Computed values

Compound, Symmetry, Case, Functional, Remark, Result
monoclinic HfO₂, P2₁/c, "H in an interstitial position next to N incorporated on the O sublattice, at the O site with 3 Hf neighbors (average distance 2.08 Å), spin moment 1 μB in the +3 charge state and 0 μB in the +2 charge state, with the +2 charge state in a metastable structure", DD-r2SCAN, "one charge is never the lowest (negative U); it has rearranged away from the named sites; the pair isn't bound at some charges; the host also self-traps holes; from an extrapolated curve; such barriers missed their lab check, and real ones can be far lower", "classical barrier to hole trapping by the defect in charge state +2, from configuration-coordinate curves 0.07 eV"
MgCu4In, F-43m, r2SCAN structure, PBEsol + Boltzmann transport with a constant mean free path, the same calculation in r2SCAN missed its lab check; the mean Hall coefficient's sign depends on the scattering that is assumed, ordinary Hall coefficient R0 in the weak-field limit at 295 K (negative for electron-like carriers) 0.593 ×10⁻¹⁰ m³/C
polar orthorhombic (Pca21) Hf₀.₅Zr₀.₅O₂ with Yb on 12.5% of the cation sites and compensating vacancies on 3.12% of the O sites, -, "σ = 0, Hf₁₄Zr₁₄Yb₄O₆₂ SQS (one configuration), monodomain, direction 1 = longest axis, direction 3 = +P defined from the fluorite structure", DFT (LDA), not checked against measurements, piezoelectric stress constant e31 0.70 C m⁻²; piezoelectric stress constant e32 -1.03 C m⁻²; piezoelectric stress constant e15 0.32 C m⁻²; piezoelectric stress constant e24 0.95 C m⁻²
isolated neutral Na–K diatomic system, -, "different orbitals for different spins, lowest state found", scalar-relativistic r2SCAN, -, net number of unpaired spins at a separation of 0.125 Å 0.00; net number of unpaired spins at a separation of 0.15 Å 0.00; net number of unpaired spins at a separation of 0.2 Å 0.00; net number of unpaired spins at a separation of 0.25 Å 0.00; net number of unpaired spins at a separation of 0.3 Å 0.00; net number of unpaired spins at a separation of 0.35 Å 2
reaction of [Bi(OH)₃] with H₂O in water to give [Bi(OH)₄]⁻ and H⁺, -, -, PBE0-D3(BJ)/SMD//B3LYP-D4 with no outer waters and a literature proton hydration energy, the same calculation in ωB97M-V/SMD missed its lab check; the method's mean absolute error on like measurements is 4.1 log units, negative base-10 logarithm of the acid dissociation constant at 25 °C 18.7
"Mo (110), bare", -, "MoO2Cl2 adsorbed on a full inhibitor layer of hexanethiol (bound by HexSH → C6H13* + S* + ½ H2; 2.6 per nm²), A = 1.54 nm² per cell", transition-state theory on r2SCAN+rVV10, "not checked against measurements; the inhibitors move aside, over an unknown barrier; with estimated vibrations", Arrhenius Ea for molecular desorption at 400 °C 2.40 eV; log10 of the frequency factor for molecular desorption in s⁻¹ at 400 °C 18.2; base-10 logarithm of the rate constant for desorption of the intact molecule in s⁻¹ at 250 °C -5.0; base-10 logarithm of the rate constant for desorption of the intact molecule in s⁻¹ at 400 °C 0.2; base-10 logarithm of the rate constant for desorption of the intact molecule in s⁻¹ at 550 °C 3.5
"SrTiO₃ (perovskite, 4 f.u.) with 1 Ga-for-Ti and 1 Nb-for-Ti substitutions", -, "zero-stress geometry in P4, lowest-energy atomic arrangement found, axes chosen so that apc ≤ bpc ≤ cpc", DFT (PBEsol), "not checked against measurements; functionals disagree on whether it's polar; the cell is polar, so this may be a frozen ferroelectric's response; omits the quantum motion that keeps real SrTiO3 non-polar; includes local shifts around the defects", point-charge polarization with formal ionic charges 4.8 μC/cm2
gas-phase dissociation MoCl(PMe3) → MoCl + PMe3, -, -, r2SCAN-D4//ωB97X-D3(BJ), not checked against measurements, dissociation energy at 0 K 1.71 eV
the aqueous cleavage of the Si-O bond of SiH(OSiH3)2-OSiH3 (a cluster model of hydrogen silsesquioxane) by OH⁻, -, "3 further explicit waters, etchant at 1 mol/L, associative path", ωB97M-V/C-PCM//B3LYP-D4, this method missed its lab check, "ΔG‡(25 °C, largest rise from reactants or any earlier minimum) 39.7 kJ/mol; log10 of the per-bond transition state theory rate in s⁻¹ at 25 °C in 1 M etchant 5.8"
"SiH₃N(CH₃)₂ + HCl → SiH₃Cl + HN(CH₃)₂ TS (protolysis, gas phase)", -, on the S = 0 spin surface, ωB97X-D3(BJ), -, imaginary frequency ν‡ (absolute value) 42 cm^-1; Hirshfeld partial charge summed over the first reactant's atoms 0.41 e
C₂H₅ adsorbate on an ε-TaN(101̄1) slab with N termination, -, -, RPBE//rev-vdW-DF2, the same calculation in rev-vdW-DF2 missed its lab check, formation energy w.r.t. CH₄(g) + H₂(g) 1.04 eV
gaseous diethylamine (HNEt2), -, "C atom (bonded to 3 H and C; one of 2 alike), isolated molecule", r2SCAN ΔSCF on r2SCAN+rVV10 geometries, -, "carbon 1s ionisation energy referred to the vacuum level and calibrated against one measured line 290.54 eV; C 1s XPS peak shift in binding energy, referenced to C with 4 bonded H neighbours in CH₄ vapour -0.30 eV; ΔBE_initial(C 1s) vs. C bonded to 4 H in CH₄(g) 0.22 eV; C 1s BE shift due to final-state effects, referenced to C with 4 bonded H neighbors in CH₄ vapor -0.52 eV"
F-Si(111) surface with each top Si atom singly terminated, -, "etch step (*Si)3SiF + H2O(g) → (*Si)2SiF(OH) + *SiH (H2O breaking the Si-Si back bond), simulation cell of 1.15 nm²", rev-vdW-DF2//r2SCAN+rVV10, r2SCAN+rVV10 missed its lab check on barriers, activation energy Ea with respect to the adsorbed reactant state 1.41 eV; energy of the transition state with respect to the infinitely separated reactants 1.19 eV; reverse barrier 1.42 eV; overall activation energy (maximum energy increase from any state to any subsequent state) 1.41 eV
a-InGaZnO₄ cooled at a rate of 270 × 10¹² K/s, -, "H atom (neighbours In at 1.85 Å (which has 5 O), In at 1.93 Å (5 O); nearest O at 2.48 and 2.60 Å) at interstitial H (charge -1; as H on metal; nearest metals In at 1.8 Å, In at 1.9 Å, In at 2.6 Å, Zn at 3.2 Å and In at 3.6 Å)", DFT (r2SCAN), "such values missed their lab check, which had only other elements; a learned potential made the glass; usually not the lowest form at this charge", ²H NMR quadrupolar coupling parameter C_Q 0.055 MHz; EFG asymmetry parameter η 0.40
gas-phase dissociative electron attachment e⁻ + HfI(NMe2)2 → Hf(NMe2)2 + I⁻, -, -, B2GP-PLYP-D3(BJ)//ωB97X-D3(BJ), not checked against measurements, 0 K thermochemical limit for the reaction 0.92 eV
12.5 cat.% La-doped monoclinic (P21/c) ZrO₂ with charge-compensating vacancies on 3.12% of the oxygen sites and the dopants filling consecutive cation planes perpendicular to the c axis of the polar phase, -, "Zr₂₈La₄O₆₂ periodic cell, no epitaxial constraint, relaxed lattice", DFT (PBEsol), not checked against measurements, smallest of the three pseudocubic lattice parameters 5.176 Å; intermediate pseudocubic lattice constant 5.255 Å; length of the longest pseudocubic cell edge 5.344 Å
α-cristobalite SiO₂(101) with a single-silanol density of 4.9 × 10^14 cm⁻², -, "etch step (*NH)3SiF + H2O(g) → (*NH)2SiF(OH) + *NH2 (H2O breaking the Si-N back bond; NH in place of three of the site's O neighbours), surface area of 1.63 nm² per cell", ωB97M-V//r2SCAN+rVV10, not checked against measurements, "binding energy of the reactant on the surface before reaction (negative if bound) -0.67 eV; energy of reaction, separated reactants to product -0.06 eV; ΔE (separated reactants → product, best site) -0.51 eV"
gaseous Cr(nacnac)3, -, "nacnac: N,N'-dimethyl-2,4-pentanediiminato", ωB97M-V//PBE0-D3(BJ), -, ground-state multiplicity 4
gaseous RuCl2Br, -, name: bromodichlororuthenium, r2SCAN-D4//ωB97X-D3(BJ), -, electronic energy of the sextet state with respect to the quartet state 0.32 eV; ΔEel(quartet → doublet) 0.57 eV
isolated neutral He–Pt diatomic system, -, "lowest-energy electronic solution found, vs. two non-interacting atoms", scalar-relativistic PBE0, not checked against measurements, two-body interaction energy at 0.35 Å separation 701.9 eV; two-body interaction energy at 0.4 Å separation 493.9 eV; two-body interaction energy at 0.45 Å separation 353.5 eV; two-body interaction energy at 0.5 Å separation 256.8 eV
bare Ru(0001), -, "reaction OctSH → C8H17S* + H* (by S-H scission; OctSH = 1-octanethiol), 1.57 nm² cell, gas at 10 Pa", transition-state theory on rev-vdW-DF2//r2SCAN+rVV10, this method missed its lab check on sticking probabilities; an upper limit; crowded by its periodic images; no saddle was found, "log10 of the net turnover frequency in s⁻¹ at 150 °C, neglecting competing reactions 4.3; log10 of the net turnover frequency in s⁻¹ at 250 °C, neglecting competing reactions 4.3; log10 of the net turnover frequency in s⁻¹ at 350 °C, neglecting competing reactions 4.2; log10 of the net turnover frequency in s⁻¹ at 450 °C, neglecting competing reactions 4.2"
"Sc- and Nb-codoped o-HfO₂ (Pca2₁), Sc at 3.12% and Nb at 3.12% of the cation sublattice", -, "fully relaxed, single Hf₃₀ScNbO₆₄ SQS", DFT (r2SCAN), not checked against measurements, mean electronic dielectric constant 4.77
amorphous-phase Hf₂Si₂O₅N₂, -, "reaction Si-O + HF → Si-F + H-O of one molecule with one Si-O bond, at one 1.6 Å bond picked for a low transition state, with the attacked Si bonded to 3 O and 1 N, and the leaving O to 1 Si and 1 Hf at an angle of 137° to the bond", PBE0-D3(BJ) on r2SCAN+rVV10 geometries, a learned potential made the glass, calculated electronic gap of the cell at k = 0 before the gas molecule enters 4.96 eV; calculated zone-centre energy gap of the cell before the neighbouring molecule reacts 4.98 eV
gaseous V(OiPr)3, -, name: triisopropoxovanadium, ωB97X-D3(BJ), -, Hirshfeld charge on V 0.51 e; least positive Hirshfeld charge on one isopropoxo ligand -0.18 e; most positive Hirshfeld charge on one isopropoxo ligand -0.15 e; V Hirshfeld spin population 1.90; lowest Hirshfeld spin population on one isopropoxo ligand 0.01; highest Hirshfeld spin population on one isopropoxo ligand 0.04
gaseous EtSH, -, name: ethanethiol, binary-encounter-Bethe (BEB) theory on Hartree-Fock orbitals with an ωB97M-V threshold, not checked against measurements, total EI cross section (10 eV) 0.148 Å²; total EI cross section (12 eV) 0.562 Å²; total EI cross section (15 eV) 1.51 Å²; total EI cross section (20 eV) 3.68 Å²; total EI cross section (30 eV) 6.73 Å²; total EI cross section (50 eV) 9.15 Å²
self-trapped hole center in the peroxide configuration (q = +2) in amorphous In-Ga-Zn oxide (1:1:2 cation ratio), -, avg. of sites at the VB top, DFT (r2SCAN), "a learned potential made the glass; not checked against measurements, and a related check on crystals missed", (0/+2) CTL below the CBM 1.63 eV; (0/+2) CTL above the VBM -0.27 eV
H-covered 4H-SiC(000-1), -, "reaction SiH2(g) + H* → SiH3* (insertion in a surface bond) at a surface C atom, 0.98 nm² cell", transition-state theory on r2SCAN+rVV10, not checked against measurements; a structure isn't fully relaxed, "log10 r (r in s⁻¹ per free site), from the gas phase at 1 Torr and 1100 °C 2.9; log10 r (r in s⁻¹ per free site), from the gas phase at 1 Torr and 1350 °C 3.0; log10 r (r in s⁻¹ per free site), from the gas phase at 1 Torr and 1600 °C 3.1"
Ti-Al compound TiAl, P4/mmm, "vacancies created by randomly removing Al atoms, concentration 24% on the aluminum sublattice, 11.8 per 100 sites overall, frozen ions, orientationally averaged", LDA + Kubo-Greenwood on PBEsol geometries, "not checked against measurements; the lattice partly rebuilt itself on relaxing; a cell changed shape, which a film might not allow", residual resistivity ρ0 186 μΩ-cm; residual resistivity per unit defect concentration 16 μΩ cm per % of sites
alpha-Si₃N₄, -, "vanadium incorporated on the Si sublattice, substitutional on Wyckoff letter c (multiplicity 6), nitrogen coordination number 4, mean neighbour distance 1.74 Å", hybrid DFT (HSE06), less sure for a partly filled d or f shell; the carriers may be the host's own; a charge may not be stable; the host's gap may be too narrow; this method missed its lab check, (-2/-1) CTL above the VBM 5.60 eV; (-2/-1) CTL below the CBM 0.53 eV
isolated neutral Ni–Zn diatomic system, -, "lowest-energy electronic solution found, head-on encounter, energy as ECM", scalar-relativistic LDA, not checked against measurements, minimum internuclear distance at a collision energy of 1 eV 1.691 Å; minimum internuclear distance at a collision energy of 3 eV 1.591 Å; minimum internuclear distance at a collision energy of 10 eV 1.415 Å; minimum internuclear distance at a collision energy of 30 eV 1.213 Å; minimum internuclear distance at a collision energy of 100 eV 0.976 Å; minimum internuclear distance at a collision energy of 300 eV 0.760 Å
amorphous 4:1:1 indium-gallium-zinc oxide, -, "O atom (neighbours Ga at 1.81 Å (which has 4 O), In at 2.18 Å (6 O), In at 2.20 Å (5 O); 2.52 Å from the defect) at an O vacancy (charge +2; the missing O was bonded to 3 In and 1 Ga; nearest metals In at 2.2 Å, Ga at 2.2 Å, In at 2.4 Å, In at 2.7 Å and Zn at 3.0 Å)", r2SCAN with half a core hole, such values missed their lab check; a learned potential made the glass; includes a lasting rearrangement of the glass, chemical shift of the O K absorption edge onset vs. the same atom with the defect absent -0.64 eV; shift in the center of gravity of the O K-edge absorption relative to the same atom without the defect -0.36 eV
gas-phase reaction Zr(N(CH3)2)3Cp → ZrH(N(CH3)2)2Cp + CH3NCH2, -, -, optB88-vdW//PBE0-D3(BJ), not checked against measurements, 298 K enthalpy of reaction 175.8 kJ/mol